compound & space group & functional & result \\
\hline
FeSbO$_2$Br & P2$_1$ & r2SCAN+U+rVV10 & paramagnetic Curie temperature θ$_p$ -12 K \\
Mn$_2$Se$_3$ & C2/m & r2SCAN meta-GGA & d(log moment)/d(log volume) 0.34; bulk modulus of elasticity 43.5 GPa \\